DFT results

A nanosheet of NiClI was studied in LDA+U, where its magnetic moment per atom equals 0.7 μ_B/atom.
Within DFT (r2SCAN), cubic NaBaTiBiO6 (space group F-43m) (at 3 GPa) is found to have a lattice constant a of 8.046 Å, a mass per unit volume of 6.545 g/cc, a mean nearest-neighbour distance of 2.141 Å, a minimum distance from Na to its nearest neighbors of 2.845 Å, a longest Na bond length in the first coordination shell of 2.845 Å and a ΔV/V of -1.840 %.
Within DFT-LDA, TiPdSi2 (space group P21/m) (+2.4% biaxial strain in the (100) plane) is found to have a calculated E_gap of 0.0 eV.
Within SevenNet-0 (machine-learned potential), trigonal AgCuAl2 (space group P3m1) is found to have a bulk modulus B of 102 GPa.